{"compound": "hydroxylated α-Al2O3(0001) (15.3 bridging OH/nm²)", "system": "Al atom (in C2H6AlO3; bonded to 2 C and O, and to 2 O of the surface) of the adsorbed product of the step O-AlMe2* + O3 → O-AlMe(CH2-OOOH)* (earlier: AlMe3 monomer binds at O-H and loses Me as CH4), surface coverage 0.73 nm⁻²", "method": "r2SCAN ΔSCF on r2SCAN+rVV10 geometries", "remark": "not checked against measurements; the product may have lower forms", "Al 2p3/2 binding energy shift relative to Al bonded to 3 C in gas-phase trimethylaluminum [eV]": -2.06, "initial-state part of the Al 2p3/2 shift (relative to Al bonded to 3 C in gaseous AlMe3) [eV]": -0.93, "final-state (screening) part of the Al 2p3/2 shift (relative to Al bonded to 3 C in gaseous AlMe3) [eV]": -1.13}